Simulation summary

Calculations on a neutral Y interstitial in BaY2O4 (space group Fd-3m) (28-atom cell) with r²SCAN yield a largest shift of a host atom of 2.151 Å. Calculations on the (110) surface plane of Ti1 Zn1 Zr4 (space group #123) (t_film = 8.7 Å) with MACE-MPA-0 (machine-learned potential) yield a surface energy of 1.4 J/m². Calculations on neutral iodine on the ruthenium site in RuI3 (ruthenium triiodide) (space group #162) (24-atom supercell) with HSE06+D3(BJ) yield a density of states within about 0.4 eV of the Fermi level of 0.175 states/eV per atom, a spin polarisation near the Fermi level of -24.57 %, a net spin moment of the cell of 4 μB and a largest spin moment on one atom of 0.826 μB. With r²SCAN+SOC, we obtain for neutral tantalum on the tungsten site (next to 8 Ta) in Ta7 W5 (space group #65) (24-atom supercell) a density of states within about 0.4 eV of the Fermi level of 0.858 states/eV per atom. Calculations on the (101) surface plane of Cu1 Sr2 (space group #140) (t_film = 10.3 Å) with N12 yield a density of states within about 0.2 eV of the Fermi level of 0.840 states/eV per atom. With r²SCAN, we obtain for the (100) surface plane of Bi1 Hf1 Mg1 (space group #129) (t_film = 10.8 Å) a work function of 4.0 eV. Calculations on As4 La1 P2 Y5 (space group #12) with PBEsol yield a density of states within about 0.4 eV of the Fermi level of 0.141 states/eV per atom and an energy of mixing from La3PAs2 and Y3PAs2 in the Immm structure of 11.23 meV/atom. Calculations on ordered KNa1.5Li0.5NiO2 (space group #21) with LDA+U yield a largest spin moment on one atom of 0.946 μB.